Task: estimate the r²SCAN result for Ni7Cu4Zn (P63).
Answer: ΔEf 0.00 eV/atom

Task: estimate the r2SCAN+rVV10 result for monoclinic CsSc5Hf2Te12 (C2/m).
Answer: ΔEf -1.31 eV/atom

Task: estimate the GGA-PBEsol result for hexagonal ScCuSb (P63mc).
Answer: ΔEf -0.61 eV/atom

Task: estimate the r²SCAN result for CuInSnS4 thiospinel (Imma).
Answer: ΔEf -0.59 eV/atom